First-principles data

Within SCAN+rVV10, SiBiTe₃ [R3̄] is found to have a formation enthalpy of -0.13 eV/atom.
Within r²SCAN, W₅Mo₄ [P3̄m1] (strained +3% in shear between [11̄00] and [0001]) is found to have a lowest optical-branch frequency at the BZ center (negative for an imaginary mode) of 118.2 cm⁻¹.
Within r²SCAN, PdNbTiHf [Cmm2] is found to have an a-axis lattice constant of 4.621 Å, a cell parameter along the b axis of 4.623 Å, a length of lattice vector c of 6.610 Å, a ρ_calc of 10.01 g/cm³, an avg. NN distance rNN of 2.810 Å and an average nearest-neighbor distance around Hf (CN = 14) of 3.053 Å.
Within PET-OMat-S (machine-learned potential), Mg₂NF [I4₁/amd] ((110) in-plane biaxial strain of -2%) is found to have a lattice thermal conductivity (κxx + κyy + κzz)/3 at 300 K of 13.49 W m-1 K-1, an in-plane (⊥ c) lattice thermal conductivity at 300 K of 15.45 W m-1 K-1, a lattice thermal conductivity κL along c at 300 K of 9.565 W m-1 K-1 and a mean κ_lat of the monoisotopic crystal at T = 300 K of 13.75 W m-1 K-1.
Within r²SCAN, ordered BeS₀.₅Se₀.₅ [P4̄m2] (under 2 GPa pressure) is found to have a cell volume per atom of 15.5 Å³/atom.
Within GGA-PBEsol, PdRuTi₄ [P4/mmm] is found to have a ρλ perpendicular to the c-axis of 10.74 10⁻¹⁶ Ω m², a ρ0 × λ (∥ c) of 16.05 10⁻¹⁶ Ω m², a Hill-averaged Poisson ratio of 0.292, a speed of sound (longitudinal, polycrystalline) of 6.134 km s⁻¹, a transverse acoustic velocity vT in polycrystalline form of 3.327 km s⁻¹ and a θD^el of 447.1 K.
Within SG4, CsLi5Bi2 [P3m1] (remark: without LO-TO splitting) is found to have a highest optical phonon frequency at Γ of 435 cm⁻¹.
Within r²SCAN, NbLaCa₂O₆ [R3] is found to have a hole effective mass (harmonic mean over directions) of 3.073 m_0.
Cd2Zn3O5 [Cm] was studied in BEEF-vdW, where its cell volume per atom equals 14.3 Å³/atom.
Bi₂MgSrRb₂ [P4̄m2] was studied in MACE-MPA-0 (machine-learned potential), where its B0 equals 16 GPa.
Rb₂TeS₂ [Cmc2₁] ((001) in-plane biaxial strain of +2%) was studied in TASK, where its computed band-gap energy equals 1.88 eV.
Within HSE, Rh₃Sc₂Mg₂ [R3̄m] is found to have a mean density of states in a window of roughly ±0.2 eV centred on EF of 0.325 states/eV per atom.
AuAgNi₈ [P2/m] was studied in GGA-PBEsol, where its energy relative to the composition-weighted average of Ni₄Ag and Ni₄Au in their R3̄m forms equals -6.882 meV per atom, its Hill-averaged Poisson ratio equals 0.331, its speed of sound (longitudinal, polycrystalline) equals 5.276 km s⁻¹, its transverse acoustic velocity vT in polycrystalline form equals 2.653 km s⁻¹ and its θD^el equals 388.1 K.
CuNi₂Si [I4/mmm] was studied in r²SCAN, where its cell volume per atom equals 10.7 Å³/atom.
ZnCsSb [P6̄m2] was studied in GGA-PBEsol (remark: without LO-TO splitting), where its highest optical phonon frequency at Γ equals 200 cm⁻¹.
Within LAK, ScSbS₂ [C2/c] is found to have a mean density of states in a window of roughly ±0.2 eV centred on EF of 0.140 states/eV per atom.